{"compound": "CuGeSc", "space_group": "F-43m, no. 216", "system": "type: ZrBeSi", "method": "the RPA on a second structure type (on r²SCAN's orbitals)", "relative energy of the ZrBeSi-type form by the RPA [meV per atom]": -43, "absolute RPA energy difference from the ZrBeSi-type form [meV per atom]": 43}
{"compound": "AuGeSc", "space_group": "F-43m, no. 216", "system": "type: ZrBeSi", "method": "the RPA on a second structure type (on r²SCAN's orbitals)", "relative energy of the ZrBeSi-type form by the RPA [meV per atom]": 85, "absolute RPA energy difference from the ZrBeSi-type form [meV per atom]": 85}
{"compound": "half-Heusler BiPdSc", "method": "the RPA on a second structure type (on r²SCAN's orbitals)", "relative energy of the ZrBeSi-type form by the RPA [meV per atom]": 259, "absolute RPA energy difference from the ZrBeSi-type form [meV per atom]": 259}
{"compound": "LaPdSb", "space_group": "F-43m, no. 216", "system": "type: ZrBeSi", "method": "the RPA on a second structure type (on r²SCAN's orbitals)", "relative energy of the ZrBeSi-type form by the RPA [meV per atom]": -17}